| Compound | Method | Remark | Rate per path of descending the step by exchange (25 °C) [s⁻¹] | Rate per path of descending the step by exchange (100 °C) [s⁻¹] | Rate per path of descending the step by exchange (250 °C) [s⁻¹] | Rate per path of descending the step by exchange (400 °C) [s⁻¹] |
|---|---|---|---|---|---|---|
| a single Bi adatom at an A step (with a square microfacet) of Pd(111) | transition-state theory on PBEsol | the same calculation in r2SCAN+rVV10 missed its lab check on barriers; the prefactor is assumed, and may be tenfold off | 1.3e+07 | 1.3e+08 | 1.9e+09 | 8.5e+09 |
| isolated Mn adatom at the A-type step (square microfacet) of Rh(111) | transition-state theory on RPBE with PBEsol's prefactor | the same calculation in r2SCAN+rVV10 missed its lab check on barriers; the prefactor is assumed, and may be tenfold off | 400 | 37000 | 6.2e+06 | 1.1e+08 |